First-principles data

According to PET-MAD-S 1.6 (machine-learned potential), Mg5HgSTe2Se3 [Cm] (+2.4% biaxial strain in the (100) plane, other dimensions held) has an energy relative to the unstrained structure of 9.596 meV/atom and a mean biaxial stress (tension positive) of 2.139 GPa.
At the PET-OMat-S (machine-learned potential) level, AgAu2N [P4/mmm] (-0.5% isotropic strain within the (001) plane) shows an energy relative to the unstrained structure of 0.714 meV/atom and a mean biaxial stress (tension positive) of -1.137 GPa.